DFT results

Crystal & System & Functional & Remark & Gibbs free energy increase at 25 °C between the two points that define the ωB97M-V barrier [kJ mol⁻¹] \\
\hline
the aqueous cleavage of the W-O bond of WO2(OH)-OWO2OH (a cluster model of WO3) by H2PO4⁻ & 3 further explicit waters, etchant at 1 mol/L, a path on which the metal first binds the new group & B3LYP-D4/C-PCM & this method missed its lab check; the metal has fewer neighbors than in many solids, so may react far more easily than its film; the metal may hold too few waters; ωB97M-V's barriers on metals are below measured ones; forms with a further bridge, which can be much lower, were left out & 38.8 \\
cleavage of the Si–Si bond in the Si cluster model SiH2(OH)-SiH2OH by aqueous OH⁻ & 3 further explicit waters, etchant at 1 mol/L, associative path & B3LYP-D4/C-PCM & this method missed its lab check & 68.5 \\